DFT results

Q: What does PBEsol give for Fe4Co6NiPd5 (P-1, No. 2)?
A: The net moment is 1.46 μB/atom.

Q: What does HISS give for Cs4RhO4 (C2/m, No. 12) (remark: doubtful)?
A: The mean electron mass is 2.51 m_e.